Compound	Space group	System	Functional	Remark	Result	experiment
tetragonal CuTa₂Sb₃	P4̄m2	-	PBEsol	-	bulk modulus 142 GPa	-
CsRbPb2F6	Pm	-	TASK	doubtful	electron effective mass 1.31 m_e	-
cubic TaAgCu₄	F4̄3m	-	r2SCAN-L	-	volume 13.4 Å³/atom	-
cubic IrRhCdIn	F4̄3m	-	rSCAN	-	density of states within about 0.2 eV of the Fermi level 0.326 states/eV per atom; mean Fermi velocity 7.198 10⁵ m/s	-
Ag3AuSe2	R-3c	-	r2SCAN	doubtful	mean electronic relative permittivity 12.28; long-wavelength refractive index (mean over directions) 3.505	-
cubic LaYGaAl	F4̄3m	-	PET-OMAD-S (machine-learned potential)	-	longitudinal speed of sound in a polycrystal 3.986 km/s; transverse speed of sound in a polycrystal 1.994 km/s; elastic Debye temperature 230.9 K	-
rhombohedral Pb₃Hg₂Se₅	R3m	-	r2SCAN	-	volume 35.2 Å³/atom	-
tetragonal Ba₄Zn₃AgGe₄	I4̄2m	-	HSE06	-	density of states within about 0.4 eV of the Fermi level 0.289 states/eV per atom	-
Fe2Ni3	I4/mmm	-	PBEsol+SOC	-	magnetic moment 1.42 μB/atom	Fe0.4Ni0.6 (alloy, Fm-3m): saturation moment per atom = 1.45 μB
orthorhombic AlB₃P₂As₂	Cmm2	with the lattice vectors of AlB₃P₂Sb₂	r2SCAN	-	mean distance to the nearest neighbour 2.191 Å; mean distance from the As site to its 4 nearest neighbours 2.268 Å	-
A15 Fe	Pm-3n	-	HSE06	-	density of states within about 0.2 eV of the Fermi level 0.367 states/eV per atom; spin polarisation near the Fermi level -36.14 %; largest spin moment on one atom 3.164 μB	Fe (γ (fcc), Fm-3m): ordered moment = 0.7 μB (for Fe, approximate, metastable γ-Fe at low temperature)
Y2OH4	R-3m	-	r2SCAN+D3(BJ)	-	volume 9.6 Å³/atom	-